DFT results

Task: estimate the RPBE on r2SCAN geometries result for rhodium impurity atoms dissolved in hexagonal niobium disilicide (NbSi2) [P6222, hexagonal] (chemical potentials bounded by the elemental phases or spontaneous vacancy formation, competing compounds not considered) (remark: not checked against measurements).
Answer: equilibrium interstitial diffusion activation energy Q in the Nb-rich limit, measured from its lowest-energy site 3.29 eV and equilibrium interstitial diffusion activation energy Q in the Si-rich limit, measured from its lowest-energy site 4.18 eV

Q: What does r2SCAN give for dissolved Ti in V2N [P-31m] (rich limits set by the pure elements or spontaneous vacancies, ignoring other compounds) (remark: not checked against measurements; this route is in doubt)?
A: The equilibrium interstitial diffusion activation energy Q in the V-rich limit, measured from its lowest-energy site is 6.92 eV and the equilibrium interstitial diffusion activation energy Q in the N-rich limit, measured from its lowest-energy site is 8.56 eV.

Task: estimate the r2SCAN result for dissolved Be in Ta [Im-3m] (remark: this method missed its lab check).
Answer: equilibrium activation energy for diffusion by the interstitial mechanism, relative to its most stable site 1.76 eV

Q: What does r2SCAN give for iron impurity atoms dissolved in hexagonal vanadium(III) nitride (VN) [P-6m2, hexagonal] (chemical potentials bounded by the elemental phases or spontaneous vacancy formation, competing compounds not considered) (remark: not checked against measurements)?
A: The equilibrium interstitial diffusion activation energy Q in the V-rich limit, measured from its lowest-energy site is 7.24 eV and the equilibrium interstitial diffusion activation energy Q in the N-rich limit, measured from its lowest-energy site is 9.95 eV.

Task: estimate the optB86b-vdW on r2SCAN geometries result for tantalum impurity atoms dissolved in cubic hafnium(IV) carbide (HfC) [Fm-3m, cubic] (chemical potentials bounded by the elemental phases or spontaneous vacancy formation, competing compounds not considered) (remark: not checked against measurements).
Answer: equilibrium interstitial diffusion activation energy Q in the Hf-rich limit, measured from its lowest-energy site 11.75 eV and equilibrium interstitial diffusion activation energy Q in the C-rich limit, measured from its lowest-energy site 13.16 eV

Task: estimate the RPBE on r2SCAN geometries result for sodium impurity atoms dissolved in orthorhombic iridium monosilicide (IrSi) [Pnma, orthorhombic] (chemical potentials bounded by the elemental phases or spontaneous vacancy formation, competing compounds not considered) (remark: not checked against measurements).
Answer: equilibrium interstitial diffusion activation energy Q in the Ir-rich limit, measured from its lowest-energy site 2.78 eV and equilibrium interstitial diffusion activation energy Q in the Si-rich limit, measured from its lowest-energy site 4.01 eV

Task: estimate the RPBE on r2SCAN geometries result for zinc impurity atoms dissolved in hexagonal molybdenum monophosphide (MoP) [P-6m2, hexagonal] (chemical potentials bounded by the elemental phases or spontaneous vacancy formation, competing compounds not considered) (remark: not checked against measurements).
Answer: equilibrium interstitial diffusion activation energy Q in the Mo-rich limit, measured from its lowest-energy site 5.22 eV and equilibrium interstitial diffusion activation energy Q in the P-rich limit, measured from its lowest-energy site 4.57 eV

Q: What does RPBE on r2SCAN geometries give for vanadium impurity atoms dissolved in orthorhombic zirconium disilicide (ZrSi2) [Cmcm, orthorhombic] (chemical potentials bounded by the elemental phases or spontaneous vacancy formation, competing compounds not considered) (remark: not checked against measurements)?
A: The equilibrium interstitial diffusion activation energy Q in the Zr-rich limit, measured from its lowest-energy site is 3.49 eV and the equilibrium interstitial diffusion activation energy Q in the Si-rich limit, measured from its lowest-energy site is 3.85 eV.